First-principles data

BaLaAlO$_{4}$ [I4mm] | SevenNet-l3i5 (machine-learned potential) (remark: doubtful: it relaxed to a cell whose proportions differ from the given one's by over 8%) | heat of formation: -3.1 eV/atom
Sn$_{3}$Si$_{7}$ [Imm2] | SevenNet-0 (machine-learned potential) | heat of formation: 0.1 eV/atom
delta′-NbN [P63/mmc] | r2SCAN | heat of formation: -1.2 eV/atom; vs expt.: NbN (hexagonal): formation enthalpy = -56.8 kcal/mol
Pb$_{2}$HfTiO$_{6}$ [R3m] | SCAN (remark: doubtful: it includes the strain energy of another functional's geometry) | heat of formation: -2.7 eV/atom
YSc$_{4}$InN$_{6}$ [C2] | PBE | heat of formation: -1.4 eV/atom
Co2Ag2In3Al3 [Pm] | SCAN (remark: doubtful: it includes the strain energy of another functional's geometry) | heat of formation: -0.1 eV/atom
Sc2InAlN4 [P2/m] | PBE (remark: doubtful: it includes the strain energy of another functional's geometry) | heat of formation: -1.0 eV/atom
CuCdCrF$_{6}$ [P$\bar{3}$1c] | PBE+U | heat of formation: -2.4 eV/atom
Au2Ni3Sn2 [Cm] | WC (remark: doubtful: it includes the strain energy of another functional's geometry) | heat of formation: -0.1 eV/atom
ScGe$_{2}$SbSe$_{5}$ [P3m1] | r2SCAN (remark: doubtful: it includes the strain energy of another functional's geometry) | heat of formation: -0.7 eV/atom
Lu$_{2}$GaAlO$_{6}$ [Cm] | PBEsol | heat of formation: -3.0 eV/atom
Ti$_{3}$WCo$_{8}$ [R3m] | MS2 (remark: doubtful: it includes the strain energy of another functional's geometry) | heat of formation: -0.2 eV/atom
CdSnBr$_{6}$ [R3] | LDA (remark: doubtful: it includes the strain energy of another functional's geometry) | heat of formation: -1.0 eV/atom
Ga$_{4}$N$_{3}$Bi [P$\bar{4}$m2] | PBE | heat of formation: -0.1 eV/atom
PbCd4S4Se [I-4m2] | PBE+D3+SOC (remark: doubtful: it includes the strain energy of another functional's geometry) | heat of formation: -0.6 eV/atom
TaVWC2 [R3m] | RPBE (remark: doubtful: it includes the strain energy of another functional's geometry) | heat of formation: -0.4 eV/atom
In$_{5}$AlP$_{6}$ [P$\bar{4}$m2] | r2SCAN (remark: doubtful: it includes the strain energy of another functional's geometry) | heat of formation: -0.4 eV/atom
CeYCo$_{6}$B$_{4}$ [P6/mmm] | PET-OMat-S (machine-learned potential) | heat of formation: -0.5 eV/atom
RuCo$_{3}$Cu$_{2}$ [Pmmm] | PBEsol | heat of formation: 0.2 eV/atom
CuCo2AlO4 [C2/m] | PBEsol | heat of formation: -1.1 eV/atom
HfSi$_{4}$C$_{3}$Ge$_{2}$ [R3m] | PET-OMat-S (machine-learned potential) (remark: doubtful: it includes the strain energy of another functional's geometry) | heat of formation: 0.0 eV/atom
PbSi$_{2}$C$_{3}$ [P3m1] | r²SCAN+D3(BJ) | heat of formation: 0.5 eV/atom
Ti2S2SeTe [P3m1] | PET-OMat-S (machine-learned potential) (remark: doubtful: it includes the strain energy of another functional's geometry) | heat of formation: -1.1 eV/atom
P$_{6}$TeSe$_{5}$ [P3m1] | LDA (remark: doubtful: it includes the strain energy of another functional's geometry) | heat of formation: 0.0 eV/atom